DFT results

At the r2SCAN meta-GGA level, La₈IrIn₂ [C2/m, #12] shows a N(EF) of 0.95 per eV per atom.
At the r2SCAN+rVV10 level, La4Se7S [P1] shows a stiffness coefficient c24 of -3.6 GPa, a stiffness coefficient c25 of -0.1 GPa, a stiffness coefficient c26 of -0.6 GPa, a stiffness coefficient c34 of -0.2 GPa, a stiffness coefficient c35 of -0.6 GPa and a stiffness coefficient c36 of -0.1 GPa.